Formula  System  Functional  Remark  Thermochemical onset at 0 K [eV]
dissociative electron capture by gaseous BiOCl to give BiO + Cl⁻  -  B2GP-PLYP-D3(BJ)//ωB97X-D3(BJ)  not checked against measurements  -0.68
gas-phase dissociative electron attachment e⁻ + ZnCl(OEt) → Zn(OEt) + Cl⁻  -  r²SCAN-D4//ωB97X-D3(BJ)  not checked against measurements  0.87
gas-phase dissociative ionization e⁻ + W(NtBu)2(NMe2) → W(NtBu)(NMe2)⁺ + NtBu + 2 e⁻  -  B2GP-PLYP-D3(BJ)//ωB97X-D3(BJ)  not checked against measurements; a ground state's spin is unsure  12.05
dissociative electron capture by gaseous ZrCl2(OH) to give ZrCl(OH) + Cl⁻  -  PBE0-D3(BJ)//ωB97X-D3(BJ)  not checked against measurements; a ground state's spin is unsure  1.78
formation of the Sn(NH2)⁺/NH2⁻ ion pair in electron collisions with free Sn(NH2)2 molecules  -  ωB97M-V//ωB97X-D3(BJ)  not checked against measurements  9.13
gas-phase DEA channel SnH2(CO) + e⁻ → SnH2⁻ + CO  -  ωB97M-V//ωB97X-D3(BJ)  not checked against measurements  -0.75
formation of the C6H6⁺/W(C6H6)⁻ ion pair in electron collisions with free W(C6H6)2 molecules  -  ωB97M-V//ωB97X-D3(BJ)  not checked against measurements; a ground state's spin is unsure  12.37
gas-phase ion-pair formation e⁻ + Ni(NMe2) → Ni⁺ + NMe2⁻ + e⁻  -  PBE0-D3(BJ)//ωB97X-D3(BJ)  not checked against measurements; the double hybrid and the other functionals disagree  9.51
gas-phase ion-pair formation e⁻ + SiEt(OMe) → SiEt⁺ + OCH3⁻ + e⁻  -  r²SCAN-D4//ωB97X-D3(BJ)  not checked against measurements  9.92
gas-phase dissociative electron attachment e⁻ + Ta(SiMe3)F4 → Ta(SiMe3)F3⁻ + F  -  PBE0-D3(BJ)//ωB97X-D3(BJ)  not checked against measurements  4.97
the gas-phase dissociative ionization e⁻ + GaH(OH) → Ga(OH) + H⁺ + 2 e⁻  -  CCSD(T)//ωB97X-D3(BJ)  not checked against measurements  14.61
H⁻ formation from gaseous C2H5F by electron-induced ion-pair dissociation, leaving a rearranged CH2FCH2⁺ fragment  parent molecule: fluoroethane  B2GP-PLYP-D3(BJ)//ωB97X-D3(BJ)  not checked against measurements  11.46